DFT results

| crystal | symmetry | system | method | remark | result |
|---|---|---|---|---|---|
| RhPd$_{2}$Be$_{2}$ | I4/mmm, no. 139 | - | isotropic Eliashberg theory in PBEsol | - | superconducting transition temperature from isotropic Eliashberg theory 0.0 K |
| V$_{4}$C$_{2}$N | P4$_{1}$22, no. 91 | no spin | r²SCAN | - | volumetric mass density 5.82 g/cm^3; cohesive energy 6.34 eV per atom; density of states at the Fermi energy 0.645 per eV per atom |
| ScTi$_{2}$Al$_{7}$ | Cmmm, no. 65 | - | r²SCAN | - | average volume per atom 16.2 Å^3/atom |
| BaHgTe | P4/nmm, no. 129 | - | PBE | - | average volume per atom 39.0 Å^3/atom |
| K3Ba3Bi2Sb | Imm2 | - | r²SCAN | - | average volume per atom 48.2 Å^3/atom |
| Cs$_{2}$GdGaO$_{4}$ | P2$_{1}$, no. 4 | - | r²SCAN | the magnetic order is undecided | largest atomic magnetic moment 6.79 Bohr magnetons; spontaneous magnetization 0.49 T; lowest energy among non-FM spin configurations, referenced to FM 0.0 meV per magnetic atom |
| LiEuTe | Pnma, no. 62 | - | PBE | - | largest atomic magnetic moment 7.11 Bohr magnetons; spontaneous magnetization 1.18 T; absolute spin polarisation at the Fermi level 98 %; lowest energy among non-FM spin configurations, referenced to FM 55 meV per magnetic atom |
| OsBeSi | P4/nmm, no. 129 | - | r²SCAN | - | E$_{f}$ -0.34 eV per atom |
| RbCuTe | P6$_{3}$/mmc, no. 194 | - | r²SCAN+rVV10 | - | net magnetic moment μ 0.00 μ_B/atom |
| Gd$_{3}$FeAl$_{5}$ | C2/m, no. 12 | - | r²SCAN | - | largest atomic magnetic moment 7.39 Bohr magnetons; spontaneous magnetization 1.33 T; absolute spin polarisation at the Fermi level 13 %; lowest energy among non-FM spin configurations, referenced to FM -45 meV per magnetic atom |
| SrLuScO$_{4}$ | Cmcm, no. 63 | - | r²SCAN | - | net magnetic moment μ 0.00 μ_B/atom |
| RhPtSi | Pnma, no. 62 | - | r²SCAN | - | bulk modulus B$_{0}$ 217 GPa |